Calculated properties

(010) intermetallic Ru2PtCuAl2 surface [Cmmm], film 12.6 angstroms in thickness | r²SCAN | mean distance to the nearest neighbour 2.562 Å | distance between the film's outermost nuclei 10.62 Å | shortest distance between two atoms 2.541 Å
(110) intermetallic Ca2PtPd surface [Fm-3m], film 4.9 angstroms in thickness | r²SCAN | mean distance to the nearest neighbour 2.845 Å | distance between the film's outermost nuclei 2.761 Å | shortest distance between two atoms 2.845 Å
(010) intermetallic ZrAuGa surface [Pnma], film 8.0 angstroms in thickness | r²SCAN | mean distance to the nearest neighbour 2.643 Å | distance between the film's outermost nuclei 6.628 Å | shortest distance between two atoms 2.495 Å
(010) intermetallic Ag5In2Sn2 surface [P-1], film 10.1 angstroms in thickness | PBEsol | mean distance to the nearest neighbour 2.848 Å | distance between the film's outermost nuclei 8.149 Å | shortest distance between two atoms 2.785 Å
InGa3Se4 [P2/m], sheet, 1 layer | HSE06+D3 | mean distance to the nearest neighbour 2.480 Å | height between the outermost atoms 5.039 Å | lattice constant a 3.819 Å | lattice constant b 6.630 Å
tungsten molybdenum carbide (WMoC2) [Imm2], (100) surface plane, film 4.3 angstroms in thickness | r²SCAN | mean distance to the nearest neighbour 2.073 Å | distance between the film's outermost nuclei 2.711 Å | shortest distance between two atoms 2.031 Å
sodium neodymium selenide (NaNdSe2) [R-3m], (11-20) surface plane, film 4.2 angstroms in thickness | PBEsol | mean distance to the nearest neighbour 2.771 Å | distance between the film's outermost nuclei 2.236 Å | shortest distance between two atoms 2.745 Å
iridium germanide (IrGe) [Pnma], (110) surface plane, film 6.0 angstroms in thickness | PBEsol | mean distance to the nearest neighbour 2.411 Å | distance between the film's outermost nuclei 4.943 Å | shortest distance between two atoms 2.376 Å
tungsten ruthenium cobalt silicide (WRu3CoSi5) [P4mm], (110) surface plane, film 4.1 angstroms in thickness | r²SCAN | mean distance to the nearest neighbour 2.387 Å | distance between the film's outermost nuclei 2.228 Å | shortest distance between two atoms 2.320 Å
FeB4 [P63/mmc], (10-10) surface, 9.9 Å film | r²SCAN | mean distance to the nearest neighbour 1.760 Å | distance between the film's outermost nuclei 8.255 Å | shortest distance between two atoms 1.669 Å
(100) Sc6CN2 surface [C2/m], film 6.9 angstroms in thickness | r²SCAN | mean distance to the nearest neighbour 2.198 Å | distance between the film's outermost nuclei 4.638 Å | shortest distance between two atoms 2.161 Å
Sc2Ti2Sn2N [I4/mmm], (001) surface, 22.1 Å film | r²SCAN | mean distance to the nearest neighbour 2.391 Å | distance between the film's outermost nuclei 19.37 Å | shortest distance between two atoms 2.087 Å
(111) intermetallic Zr3Sn surface [Pm-3m], film 12.7 angstroms in thickness | r²SCAN | mean distance to the nearest neighbour 3.087 Å | distance between the film's outermost nuclei 10.66 Å | shortest distance between two atoms 3.049 Å
(010) intermetallic TaRh6Pt5 surface [Cmmm], film 5.8 angstroms in thickness | r²SCAN | mean distance to the nearest neighbour 2.668 Å | distance between the film's outermost nuclei 3.700 Å | shortest distance between two atoms 2.659 Å
(110) intermetallic Y4HfRh5 surface [P4/mmm], film 7.0 angstroms in thickness | r²SCAN | mean distance to the nearest neighbour 2.809 Å | distance between the film's outermost nuclei 5.065 Å | shortest distance between two atoms 2.618 Å
Ca2PdAu, (010) film, about 9 Å thick (on the ordered crystal's own axes), with Cu for the outermost Au | PBEsol | mean distance to the nearest neighbour 2.753 Å | height between the outermost atoms 6.669 Å | distance from a replaced site to the nearest atom of the rest of the film 2.552 Å
(001) intermetallic Ca3Pd4Bi2 surface [C2/m], film 8.9 angstroms in thickness | r²SCAN | mean distance to the nearest neighbour 2.825 Å | distance between the film's outermost nuclei 6.674 Å | shortest distance between two atoms 2.723 Å
silver fluoride (Ag2F5) [C2/c], (110) surface plane, film 9.6 angstroms in thickness | PBEsol | mean distance to the nearest neighbour 1.973 Å | distance between the film's outermost nuclei 9.087 Å | shortest distance between two atoms 1.916 Å
lanthanum arsenide (LaAs2) [P21/c], (001) surface plane, film 15.2 angstroms in thickness | HSE06 | mean distance to the nearest neighbour 2.666 Å | distance between the film's outermost nuclei 13.50 Å | shortest distance between two atoms 2.471 Å
MnFe5Ni6 [C2/m], (100) surface, 6.1 Å film | PBEsol | mean distance to the nearest neighbour 2.449 Å | distance between the film's outermost nuclei 4.034 Å | shortest distance between two atoms 2.446 Å
chromium nickel boride (Cr2NiB2) [Immm], (010) surface plane, film 10.8 angstroms in thickness | r²SCAN | mean distance to the nearest neighbour 1.948 Å | distance between the film's outermost nuclei 10.11 Å | shortest distance between two atoms 1.676 Å
(110) intermetallic CaZnSn surface [F-43m], film 9.3 angstroms in thickness | r²SCAN | mean distance to the nearest neighbour 2.788 Å | distance between the film's outermost nuclei 8.739 Å | shortest distance between two atoms 2.554 Å
(110) Nb6CP2 surface [C2/m], film 12.7 angstroms in thickness | r²SCAN | mean distance to the nearest neighbour 2.315 Å | distance between the film's outermost nuclei 11.65 Å | shortest distance between two atoms 2.043 Å
(100) GeSc2Te4 surface [I-4m2], film 8.8 angstroms in thickness | r²SCAN | mean distance to the nearest neighbour 2.800 Å | distance between the film's outermost nuclei 6.939 Å | shortest distance between two atoms 2.668 Å
(100) intermetallic Mg5In2Ga surface [I4/mmm], film 6.7 angstroms in thickness | r²SCAN | mean distance to the nearest neighbour 2.987 Å | distance between the film's outermost nuclei 5.121 Å | shortest distance between two atoms 2.830 Å
RuRh5Al6 [Immm], (001) surface, 6.3 Å film | r²SCAN | mean distance to the nearest neighbour 2.545 Å | distance between the film's outermost nuclei 4.187 Å | shortest distance between two atoms 2.522 Å
intermetallic Ti3Ga, slab cut parallel to the (111) plane, ca. 9 Å thick, outermost gallium exchanged for aluminum | PBEsol | mean distance to the nearest neighbour 2.723 Å | height between the outermost atoms 7.179 Å | distance from a replaced site to the nearest atom of the rest of the film 2.820 Å
(010) intermetallic TiIr2 surface [Cmmm], film 17.7 angstroms in thickness | r²SCAN | mean distance to the nearest neighbour 2.668 Å | distance between the film's outermost nuclei 15.75 Å | shortest distance between two atoms 2.631 Å
niobium oxide (NbO), slab cut parallel to the (110) plane, ca. 10 Å thick, outermost niobium exchanged for tantalum | PBEsol | mean distance to the nearest neighbour 2.000 Å | height between the outermost atoms 8.537 Å | distance from a replaced site to the nearest atom of the rest of the film 1.961 Å
scandium aluminum nitride (Sc2AlN3), slab cut parallel to the (100) plane, ~11 Å thick ({211} of the parent cubic lattice), outermost Sc replaced by Ga | PBEsol | mean distance to the nearest neighbour 1.995 Å | height between the outermost atoms 9.180 Å | distance from a replaced site to the nearest atom of the rest of the film 1.914 Å
(10-10) intermetallic FePt5 surface [P-62m], film 16.5 angstroms in thickness | r²SCAN | mean distance to the nearest neighbour 2.690 Å | distance between the film's outermost nuclei 15.01 Å | shortest distance between two atoms 2.605 Å
chromium nitride (CrN) [I4/m], (101) surface plane, film 8.5 angstroms in thickness | PBEsol | mean distance to the nearest neighbour 1.791 Å | distance between the film's outermost nuclei 7.403 Å | shortest distance between two atoms 1.758 Å